tetragonal Li3InAl2Te6 (lithium indium aluminum telluride) (I-4)
functional: optB88-vdW
remark: doubtful: it includes the strain energy of another functional's geometry
energy of formation: -0.73 eV per atom

tetragonal MgRu2Al3 intermetallic (P4/mmm)
functional: r2SCAN+rVV10
density of states within about 0.2 eV of the Fermi level: 0.212 states/eV per atom

rhombohedral Cs3Cu3As2 (cesium copper arsenide) (R-3m)
functional: r2SCAN+rVV10
hole mass (harmonic mean over directions): 1.015 m_e

triclinic Ba3As5PN8O6 (P1)
functional: DFT (r2SCAN)
mean electron mass: 0.46 electron masses

monoclinic SnSc6Si2Te3 (C2/m)
functional: hybrid DFT (HSE06)
energy of formation: -1.06 eV per atom

cubic CsNa2Bi intermetallic (Fm-3m)
functional: DFT-PBEsol
remark: doubtful: two programs disagree under PBEsol
Poisson's ratio (Hill average): 0.284
transverse speed of sound in a polycrystal: 1.323 km/s
elastic Debye temperature: 136.2 K

tetragonal MgNiO2 (magnesium nickel oxide) (I41/amd), (001) plane strained biaxially by +2%, remaining dimensions unchanged
functional: DFT (r2SCAN)
remark: not the ground state
net moment: 0.50 μB per atom

Fe3Ga (Immm)
functional: DFT-PBEsol
remark: without LO-TO splitting
top optical phonon: 301 cm⁻¹

orthorhombic Al5P3Se3 (Pmm2)
functional: DFT-PBEsol
remark: without LO-TO splitting
top optical phonon: 452 cm⁻¹

monoclinic Bi2Sr2O2Te3 (C2/m)
functional: MS0
remark: doubtful
mean electron mass: 0.34 electron masses

Ti2Nb2N3 (C2/m)
functional: MACE-MPA-0 (machine-learned potential)
bulk modulus: 245 GPa

rhombohedral ZnNa2GeCl6 (R3)
functional: PET-OMAD-S (machine-learned potential)
lowest optical phonon at the zone centre (negative if imaginary): 35.98 cm⁻¹